Crystal; Space group; Case; Functional; ⟨ε⊥⟩ [%]
NiPtCo6; P-6m2; +2% uniaxial strain along [11-20]; DFT (PBEsol); -0.583